First-principles data

With r2SCAN, we obtain for Ti2CdN in P63/mmc a formation energy of -1.1 eV/atom.
With r²SCAN+rVV10, we obtain for Ruddlesden–Popper Ba3Zr2O7 a bulk modulus B_0 of 135 GPa.
With r2SCAN, we obtain for Ca12IrV7O32 in P1 a magnetization M of 0.0 μB per atom.
Calculations on Ag2SnTe2Se in Cmc21 with r²SCAN+rVV10, averaged at 300 K yield an average hole effective mass of 1.19 m_0.